Computed values

Formula	Case	Theory	Remark	Quadrupole coupling C_Q of ¹⁷O [MHz]
amorphous InGaZnO4 (cooled at 270 K/ps)	O atom (bonded to 2 In and 1 Ga at 1.78 to 2.09 Å), defect-free, quenched sample 7	r2SCAN with semicore states	such values missed their lab check; a learned potential made the glass	5.66